DFT results

gas-phase reaction SbCl2(OtBu) → SbCl2 + OtBu by CCSD(T)//PBE0-D3(BJ) (remark: not checked against measurements) -> bond strength as the dissociation enthalpy at T = 298 K 311.1 kJ mol⁻¹